Task: estimate the r2SCAN+rVV10 result for amorphous Ge24Sb19Te14Se43 (at.%) (remark: a learned potential made the glass).
Answer: dens. 5.014 g/cm3, modulus of elasticity 20.3 GPa, average coordination number 2.71, mean bond length 2.576 Å and formation energy -0.123 eV/atom

Q: What does r2SCAN give for Fe46Ni27Ga7B20 glass (at.%) (remark: a learned potential made the glass)?
A: The dens. is 7.697 g/cm3, the average coordination number is 12.0, the mean bond length is 2.447 Å and the formation energy is -0.0399 eV/atom.

Q: What does r2SCAN+rVV10 give for amorphous (SnO2)0.528(ZnO)0.228(WO3)0.207(Ga2O3)0.036 (remark: a learned potential made the glass)?
A: The dens. is 6.393 g/cm3, the modulus of elasticity is 99.4 GPa, the avg. CN of cations is 5.34, the mean bond length is 1.999 Å and the formation energy is -1.86 eV/atom.

Q: What does r2SCAN+rVV10 give for amorphous Sb23Se77 (remark: a learned potential made the glass)?
A: The dens. is 4.883 g/cm3, the modulus of elasticity is 17.9 GPa, the mean bond length is 2.552 Å and the formation energy is -0.0519 eV/atom.

Q: What does r2SCAN+rVV10 give for amorphous (Al2O3)0.439(HfO2)0.475(TiO2)0.086 (remark: a learned potential made the glass)?
A: The dens. is 5.724 g/cm3, the modulus of elasticity is 154 GPa, the avg. CN of cations is 5.24, the mean bond length is 1.939 Å and the formation energy is -3.40 eV/atom.

Task: estimate the r2SCAN+rVV10 result for amorphous As13Te63Se24 (at.%) (remark: a learned potential made the glass).
Answer: dens. 5.343 g/cm3, modulus of elasticity 18.5 GPa, average coordination number 2.32, mean bond length 2.687 Å and formation energy 0.0849 eV/atom

Q: What does r2SCAN+rVV10 give for amorphous Hf60Ba40 oxide (remark: a learned potential made the glass)?
A: The dens. is 7.326 g/cm3, the modulus of elasticity is 79.7 GPa, the avg. CN of cations is 6.27, the mean bond length is 2.380 Å and the formation energy is -3.55 eV/atom.

Task: estimate the r2SCAN+rVV10 result for amorphous La48Hf35Ti17 oxide (remark: a learned potential made the glass).
Answer: dens. 6.840 g/cm3, modulus of elasticity 91.4 GPa, avg. CN of cations 6.35, mean bond length 2.285 Å and formation energy -3.69 eV/atom